DFT results

Formula	Symmetry	Method	Absorption of a small sphere in water (400 to 700 nm) [μm²/μm³]	Absorption of a small sphere in water (700 to 1350 nm) [μm²/μm³]
Ca3LaIr2	#12	r²SCAN	19	6.6
LaMg2Zn3	#191	r²SCAN	16	4.3
Ca4Pt2Au	R-3m	r²SCAN	26	7.4
GdCu2Zn3	#191	r²SCAN	27	4.6
NiPdGe2	#31	r²SCAN	13	5.4
L12 Pd3Cu	-	r²SCAN	16	3.5
Ta5W3	#65	r²SCAN	14	5.4
Ca3PdSi3	#12	r²SCAN	14	8.7